Simulation summary

When Pt2Co5Ni3 [P3m1] is calculated with r2SCAN meta-GGA, the computed VBM–CBM gap is 0.00 eV.

We ran v2-sregTM on Au3CuIn2 [P3m1, #156] and found that its computed VBM–CBM gap is 0.00 eV.

When Nb2TiMoSe8 [Pmm2, #25] is calculated with r2SCAN+D3(BJ), the mean atomic volume is 21.7 Å³/atom.

When ordered Hf0.5Ti1.5Sn [P-6m2, #187] is calculated with DFT-LDA, the electronic DOS in a window of about ±0.4 eV centered on the Fermi energy is 0.945 states/eV per atom.

We ran r2SCAN meta-GGA on AgHg2AlS4 [I-42m] and found that its effective mass of electrons is 0.14 mₑ.

When Cs2InCl5 [P4/mmm, #123] is calculated with HSE06 hybrid DFT, the mean atomic volume is 37.3 Å³/atom.

We ran HSE06 hybrid DFT on ordered Mg0.75Hg0.25Te0.25Se0.75 [Imm2, #44] and found that its computed VBM–CBM gap is 1.48 eV.

We ran DFT (PBEsol) on MoPt4 [I4/mmm, #139] and found that its mean atomic volume is 15.0 Å³/atom.

When Pt5Au [Cmmm, #65] is calculated with r2SCAN meta-GGA, the mean atomic volume is 15.7 Å³/atom.

We ran rSCAN on Tl2MnSiTe4 [I-42m, #121] and found that its magnetization M is 0.00 μ_B/atom.

When monoclinic BaBiO3 [C2/m] (+3% uniaxial strain along [001]) is calculated with DFT-LDA, the electronic DOS in a window of about ±0.2 eV centered on the Fermi energy is 0.089 states/eV per atom, the E(ε) − E(0) is 7.134 meV atom⁻¹ and the uniaxial stress (+ tensile, − compressive) is 4.806 GPa.

We ran DFT-LDA on Hf3Zr3PtSb2 [P-62m, #189] and found that its electronic DOS in a window of about ±0.2 eV centered on the Fermi energy is 0.646 states/eV per atom.